Calculated properties

La2CoNi3Si4 (#115) / r2SCAN meta-GGA / La 5d contribution to N(E_F) in states per eV per La atom 0.64 / La 4f contribution to N(E_F) in states per eV per La atom 0.070 / Co 3d contribution to N(E_F) in states per eV per Co atom 0.53 / Ni 3d contribution to N(E_F) in states per eV per Ni atom 0.61 / Si 3p contribution to N(E_F) in states per eV per Si atom 0.33